Simulation summary

1. Co6GeSi (#123): r2SCAN + SOC Si orbital moment for magnetization along the c axis -0.004 Bohr magnetons, mL(Si) with spins along the a direction -0.003 Bohr magnetons